Computed values

Compound, System, Theory, Remark, Initial-state In 1s binding-energy shift (relative to its element's mean in the defect-free film) [eV], Initial-state In 1s binding-energy shift (relative to the same atom without the defect) [eV]
amorphous InGaO_x (In/Ga = 2/1), "In atom (bonded to 6 O; 3.86 Å from the defect) at an O vacancy holding one H (charge -1; as H on metal; the missing O was bonded to 2 In and 2 Ga; nearest metals In at 1.9 Å, Ga at 1.9 Å, Ga at 2.1 Å, In at 2.6 Å and Ga at 3.5 Å)", r2SCAN, "not checked against measurements; a learned potential made the glass; metals trap two of the electrons, and in HSE06 such forms are almost never as stable as charge +1; without the cell's charged background, about 0.2 eV higher per unit of positive charge; with the core hole its sign may differ", -0.29, -0.06